Simulation summary

According to r2SCAN, Pd6RhTa2 (C2/m) has an average partial charge on tantalum by Bader partitioning of 1.56 e, an average partial charge on rhodium by Bader partitioning of -0.56 e and an average partial charge on palladium by Bader partitioning of -0.43 e.